Computed values

[OFR2] MoPdZn2 [P4/mmm]: volume per atom = 14.1 Å³ per atom
[DFT (PBEsol)] GaAl6P4As3 [R3m, No. 160], +2% biaxial strain in the (11-20) plane, other dimensions held: calculated band-gap energy = 1.20 eV